| Formula | Symmetry | System | Method | Remark | Result |
|---|---|---|---|---|---|
| CaCdAl8O14 | C2 | +1.5% uniaxial strain along [010] | r2SCAN | - | distance from O to its farthest first-shell neighbor 1.802 Å |
| CuSeO3 | P-1 | at 8 GPa | r2SCAN+D3(BJ) | not the ground state; doubtful | distance from O to its farthest first-shell neighbor 2.071 Å |
| ordered Mg0.75Zn0.25O | Cmmm | -2% biaxial strain in the (001) plane | r2SCAN | - | distance from O to its farthest first-shell neighbor 2.124 Å; perpendicular strain ε⊥ along the (001) normal 1.120 % |
| α-PbO2-type GeO2 | - | - | r2SCAN | - | distance from O to its farthest first-shell neighbor 1.936 Å |
| CaO2 | Immm | -1.5% biaxial strain in the (100) plane | r2SCAN | - | distance from O to its farthest first-shell neighbor 1.503 Å; perpendicular strain ε⊥ along the (100) normal 1.370 % |
| GeSe2O6 | P21/c | +1% biaxial strain in the (100) plane | r2SCAN | - | distance from O to its farthest first-shell neighbor 1.895 Å; perpendicular strain ε⊥ along the (100) normal -0.413 % |
| alpha-Bi2O3 | - | at 5 GPa | r2SCAN | - | distance from O to its farthest first-shell neighbor 2.512 Å; relative change in volume ΔV/V0 -6.888 % |
| brookite (TiO2) | - | +0.8% uniaxial strain along [001] | r2SCAN | - | distance from O to its farthest first-shell neighbor 2.073 Å; ⟨ε⊥⟩ -0.227 % |